crystal  symmetry  system  method  remark  substitution energy [eV]
MnP-type PdSi  Pnma  lithium atom occupying a palladium lattice site, 1 in 16  HSE06  doubtful: it includes the strain energy of another functional's geometry  1.47
kesterite Cu₂ZnGeS₄  -  Ag_Cu (site 1 of 2), site fraction 1/8  HSE06  doubtful: it includes the strain energy of another functional's geometry  0.61